LiLaP4O12 (C2/c), conduction electrons; HSE06 + SOC; S (600 K, doping 1e+18 cm⁻³): -505 uV/K; S (600 K, doping 1e+19 cm⁻³): -309 uV/K; S (600 K, doping 1e+20 cm⁻³): -131 uV/K; S (600 K, doping 1e+21 cm⁻³): -21 uV/K
4H-SiC with an a-Ti0.8Mg0.2O1.8 overlayer; r2SCAN with hybrid band edges (remark: a learned potential made the glass; this method failed a lab check: barrier for electrons); electron injection barrier: -0.276 eV
AgH3C5O3S (P-1), at 300 K; DFT-r2SCAN; a-axis κph within one 100 nm crystallite: 0.53 W m⁻¹ K⁻¹; phonon thermal conductivity in the b direction inside one 100 nm grain: 0.78 W m⁻¹ K⁻¹; c-axis lattice thermal conductivity of a single 100 nm grain: 0.96 W m⁻¹ K⁻¹
Ba2Fe2Si2C (C2/m); r2SCAN + SOC; anisotropy constant K: 0.16 MJ/m³; MCA energy: 0.075 meV per magnetic atom
La2PtCu3Ge4 (P-4m2); DFT-r2SCAN; Vzz(Pt): -5.98 ×10²¹ V/m²; electric field gradient asymmetry η at the platinum nucleus: 0.00
MnFe5Al4 (Pmm2); r2SCAN + SOC; anisotropy constant K: 0.12 MJ/m³; MCA energy: 0.017 meV per magnetic atom
Ba3CaPt (P41); DFT-r2SCAN; Vzz(Pt): -8.61 ×10²¹ V/m²; electric field gradient asymmetry η at the platinum nucleus: 0.81
ZnSnF6 (R-3), Sb at the Sn position, at the allowed chemical potentials that minimize its formation energy; r2SCAN with HSE06 band edges (remark: further charges may be stable); formation energy in the 0 charge state with the Fermi level at the valence band maximum: 1.05 eV
Mn2Ni3Pt2 (C2/m); r2SCAN + SOC; anisotropy constant K: 3.05 MJ/m³; MCA energy: 0.34 meV per magnetic atom
CmAuAl4Ge2 (R-3m), 197Au Mössbauer spectrum; DFT-r2SCAN; quadrupole splitting (QS) at the Au site: 0.70 mm/s; Vzz(Au): 6.59 ×10²¹ V/m²; electric field gradient asymmetry η at the gold nucleus: 0.00
PdAuGa (P-62m); DFT-r2SCAN; Vzz(Au): -10.1 ×10²¹ V/m²; electric field gradient asymmetry η at the gold nucleus: 0.49
Sc4C3 (I-43d), native C interstitial; DFT-HSE06; (−/2−) charge transition level above the VBM: 0.18 eV; (−/2−) charge transition level below the CBM: 0.83 eV
InGa3N4 (P3m1); HSE06 + SOC; σaa/τ at zero doping and T = 900 K: 7.1e-05 ×10¹⁸ per Ω m s; intrinsic c-axis conductivity per unit relaxation time (σc/τ) at T = 900 K: 6.9e-05 ×10¹⁸ per Ω m s
SrCu2O4 (I41/a), p-type carriers; HSE06 + SOC (remark: The holes are so heavy that they may hop rather than move in bands, which the calculation assumes); S (300 K, doping 1e+18 cm⁻³): 857 uV/K; S (300 K, doping 1e+19 cm⁻³): 658 uV/K; S (300 K, doping 1e+20 cm⁻³): 460 uV/K; S (300 K, doping 1e+21 cm⁻³): 262 uV/K
Na2SiO3 (Cmc21); DFT-r2SCAN (remark: signs depend on the cell's orientation); r33^el: 0.12 pm/V
Ge3Te2Se (P-3m1); r2SCAN + SOC (remark: The undoped crystal's own electrons and holes change the coefficient by 10 μV/K or more up to 10¹⁸ per cm³ at 300 K, up to 10¹⁹ at 600 K and up to 10²⁰ at 900 K, and the second set's often at heavier doping and lower temperature too. Those values hang on the gap, and on giving electrons and holes the same relaxation time. r2SCAN usually makes a gap too narrow. HSE06 gives these bands a gap of 0.29 eV); undoped a-axis Seebeck coefficient at 900 K: 33 uV/K